Computed values

gas-phase dissociative electron attachment e⁻ + ScH(iPr)2 → Sc(iPr)2⁻ (rearranged) + H; ωB97M-V//ωB97X-D3(BJ) (remark: not checked against measurements); thermochemical reaction threshold ΔE(0 K): 2.57 eV
dissociative electron attachment to gas-phase CHF2CF2CHF2 producing CHF2CF2⁻ and CHF2, parent molecule: 1,1,2,2,3,3-hexafluoropropane; CCSD(T)//ωB97X-D3(BJ) (remark: not checked against measurements); thermochemical reaction threshold ΔE(0 K): 2.37 eV
gas-phase ion-pair formation e⁻ + Ti(SiH3)(NMe2)3 → Ti(NMe2)3⁺ + SiH3⁻ + e⁻; r²SCAN-D4//ωB97X-D3(BJ) (remark: not checked against measurements); thermochemical reaction threshold ΔE(0 K): 6.59 eV
gas-phase dissociative electron attachment e⁻ + Se(NH2)(NHtBu) → Se(NH2) + NHtBu⁻; CCSD(T)//ωB97X-D3(BJ) (remark: not checked against measurements); thermochemical reaction threshold ΔE(0 K): 1.43 eV
the gas-phase dissociative electron attachment e⁻ + InMe2(dmp) → InMe(dmp)⁻ + CH3, dmp: 3-dimethylaminopropyl; CCSD(T)//ωB97X-D3(BJ) (remark: not checked against measurements); thermochemical reaction threshold ΔE(0 K): 1.94 eV
gas-phase dissociative ionization e⁻ + MgCl(NEtMe) → Mg(NEtMe) + Cl⁺ + 2 e⁻; CCSD(T)//ωB97X-D3(BJ) (remark: not checked against measurements); thermochemical reaction threshold ΔE(0 K): 17.79 eV
gas-phase ion-pair formation e⁻ + BMe3(thf) → BMe2(thf)⁺ + CH3⁻ + e⁻, thf: tetrahydrofuran; r²SCAN-D4//ωB97X-D3(BJ) (remark: not checked against measurements); thermochemical reaction threshold ΔE(0 K): 7.95 eV
the gas-phase dissociative ionization e⁻ + BCl2(OtBu) → BCl2⁺ + OtBu + 2 e⁻; CCSD(T)//ωB97X-D3(BJ) (remark: not checked against measurements); thermochemical reaction threshold ΔE(0 K): 13.22 eV
the gas-phase dissociative electron attachment e⁻ + RuH(hfac)(CO)2 → Ru(hfac)(CO)2 + H⁻, hfac: hexafluoroacetylacetonato; r²SCAN-D4//ωB97X-D3(BJ) (remark: not checked against measurements); thermochemical reaction threshold ΔE(0 K): 2.18 eV
gas-phase ion-pair formation e⁻ + SiCl(NMe2)3 → SiCl(NMe2)2⁻ + NMe2⁺ (rearranged) + e⁻; r²SCAN-D4//ωB97X-D3(BJ) (remark: not checked against measurements); thermochemical reaction threshold ΔE(0 K): 8.35 eV
the gas-phase ion-pair formation e⁻ + TaF5(AsH3) → TaF5⁻ + AsH3⁺ + e⁻; CCSD(T)//ωB97X-D3(BJ) (remark: not checked against measurements); thermochemical reaction threshold ΔE(0 K): 8.98 eV
gas-phase dissociative electron attachment e⁻ + Mg(EtCp)F → MgF⁻ + EtCp; B2GP-PLYP-D3(BJ)//ωB97X-D3(BJ) (remark: not checked against measurements); thermochemical reaction threshold ΔE(0 K): 2.19 eV
dissociative electron attachment to gas-phase WOCl4(AsH3) producing WOCl4⁻ and AsH3; CCSD(T)//ωB97X-D3(BJ) (remark: not checked against measurements; some of this molecule's thresholds have a large triples correction); thermochemical reaction threshold ΔE(0 K): -3.39 eV
gas-phase dissociative electron attachment e⁻ + Sc(NMe2)2(OH) → Sc(NMe2)(OH) + NMe2⁻; r²SCAN-D4//ωB97X-D3(BJ) (remark: not checked against measurements); thermochemical reaction threshold ΔE(0 K): 3.11 eV
the gas-phase dissociative electron attachment e⁻ + As(iPr)3 → As(iPr)2⁻ + iPr; ωB97M-V//ωB97X-D3(BJ) (remark: not checked against measurements); thermochemical reaction threshold ΔE(0 K): 1.50 eV
the gas-phase dissociative electron attachment e⁻ + MnCp(NH2) → Mn(NH2)⁻ + Cp; CCSD(T)//ωB97X-D3(BJ) (remark: not checked against measurements); thermochemical reaction threshold ΔE(0 K): 2.61 eV